Computed values

| Formula | Symmetry | System | Theory | Remark | Result |
|---|---|---|---|---|---|
| Sb6S4Te5 | C2/m | atomically thin sheet, 2-layer stack | LDA | - | IP 5.28 eV |
| BaAgSbSe3 | P21/m | - | HSE06 | doubtful: it includes the strain energy of another functional's geometry | E_form -0.91 eV/atom |
| MoCl3Br | Immm | - | optB86b-vdW | doubtful: the gap is so narrow that the bands may be crossed or inverted | calculated band gap 0.02 eV |
| Mg2TiAu3 | P4/mmm | (110) surface, 8.9 Å film | vdW-DF-C09 | - | vacuum work function 3.94 eV |
| HfPt7 | C2/m | neutral Hf-site vacancy, 32-atom supercell | HSE06 | - | electronic density of states near the Fermi level (within about 0.4 eV) 0.652 states/eV per atom |
| wolframite-type NiMoO4 | P2/c | Se substituting for Mo, 1 in 4 | r2SCAN | not the ground state | total magnetic moment per cell 8 μ_B; maximum atom-resolved spin moment 1.658 μ_B |
| GdCu2Ge2 | I4/mmm | - | r2SCAN+SOC | - | electronic density of states near the Fermi level (within about 0.2 eV) 0.229 states/eV per atom; maximum atom-resolved spin moment 6.800 μ_B; largest orbital moment magnitude on any atom 0.002 μ_B |
| YWN2 | Pnma | C on the N site (next to 3 W and 3 Y), substitution level 1/16 | BEEF-vdW | - | energy of substitution 1.57 eV |
| V2Ni3 | Cmcm | (001) surface, 6.1-Å-thick slab | r2SCAN | doubtful: it includes the strain energy of another functional's geometry | surface formation energy 2.43 J m⁻² |
| Ti4Nb4Rh | I4/mmm | (110) surface, 13.6-Å-thick slab | r2SCAN | - | surface formation energy 2.18 J m⁻² |
| TiTaMo3 | Fmm2 | - | HSE06 | doubtful: it includes the strain energy of another functional's geometry | E_form -0.05 eV/atom |
| SnPb2Cd2S5 | Cm | - | PET-MAD-S 1.6+D3(BJ) (machine-learned potential) | doubtful: the cell and its end members may not have kept one structure | ΔE_mix vs. C2/m Pb3Cd2S5 and C2/m Sn3Cd2S5 -0.234 meV/atom |